With ωB97M-V//ωB97X-D3(BJ), we obtain for YF3 → YF2 + F (gas phase) (remark: not checked against measurements) a bond dissociation energy at 0 K of 6.72 eV.
With r2SCAN+rVV10, we obtain for a free-standing (0001) film of 4 cation layers cut from hexagonal (P-3m1) La2O3 (indexed on a 3.9 × 3.9 × 6.1 Å cell, bare) (remark: the same calculation in HSE06 missed its lab check; the k-mesh can miss a band edge) an ionisation energy (from the bulk band edge, mean of both faces) of 5.67 eV.